Simulation summary

| Compound | Space group | System | Functional | Remark | Result |
|---|---|---|---|---|---|
| IrCo2Ni | Pmmm | (110) surface, 6.3 Å film | DFT (r2SCAN) | not the ground state | vacuum work function 5.1 eV |
| Ba2HfZrO6 | P4/mmm | N substituting for O (next to 1 Hf and 1 Zr), 16.7% N | DFT-PBE | - | total magnetic moment per cell 1 μB; largest on-site spin moment 0.268 μB |
| orthorhombic ordered W₀.₅Mo₀.₅Ge₀.₅Si₁.₅ | Amm2 | - | PET-MAD-S 1.6 (machine-learned potential) | - | wavenumber of the lowest-lying optical phonon at the Brillouin zone centre (negative if imaginary) 183.3 cm-1 |
| W2CoB2 | Immm | - | DFT-PBE | - | density of electronic states g(E) within roughly 0.4 eV on either side of the Fermi level 0.478 states/eV per atom |
| trigonal YLa₃O₆ | P3m1 | neutral O vacancy (site 6 of 6), 30-atom host supercell, chemical potentials taken from the elemental phases | DFT (LDA) | doubtful: it includes the strain energy of another functional's geometry | energy of formation 6.7 eV |
| thortveitite-type scandium pyrosilicate | - | Ti dopant on a Sc site, sublattice concentration 1/6 | DFT-PBE | - | lattice parameter along the a axis 6.534 Å; length of lattice vector b 8.571 Å; c-axis length 4.724 Å; average of the 6 shortest interatomic distances from the doping site 2.090 Å; relative variation of the volume per atom -0.813 % |
| FeB2 | Pnma | - | hybrid DFT (HSE06) | - | calculated band gap 1.2 eV |
| orthorhombic ordered Hf₀.₅Ti₀.₅Si₂ | Amm2 | - | DFT-PBE | - | lattice parameter along the a axis 3.617 Å; length of lattice vector b 3.613 Å; c-axis length 14.13 Å; calculated density 6.093 g/cm³; mean distance to the closest neighbouring atom 2.537 Å; shortest interatomic distance 2.408 Å |
| tetragonal ordered Sr₀.₅Ca₀.₅TiO₃ | I4̄2m | - | hybrid DFT (HSE06) | doubtful: it includes the strain energy of another functional's geometry | mixing energy relative to SrTiO₃ and CaTiO₃ in the I4/mcm structure 7.890 meV/atom |
| BiSbSeTe2 | P21/m | sheet, 2 layers | HSEsol | - | calculated Eg (direct) 0.854 eV |
| trigonal Y₃C₂Br(112̄0) slab | P3̄m1 | 5.4 Å thick | DFT (LDA) | - | surface energy per unit area 1.8 J/m² |
| B27 titanium monosilicide(100) slab | - | 6.5 Å thick | DFT-PBEsol | - | surface energy per unit area 2.6 J/m² |